## amorphous SiO2 with 4.1 OH/nm², HfI4 adsorbed on a full inhibitor layer of (dimethylamino)trimethylsilane (bound by SiMe3(NMe2) + H* → SiC3H9* + C2H7N; 2.8 per nm²), 1.45 nm² cell
r2SCAN+rVV10 results
remark: one patch of a glass that a learned potential made; the slab has a lower form
shortest I–H distance between the molecule and an inhibitor (I in the molecule, H in the inhibitor): 3.05 Å
height of the precursor Hf atom above the topmost heavy atom of the undisturbed layer: 2.1 Å
sum of the Bader net atomic charges over the adsorbed molecule: 0.04 e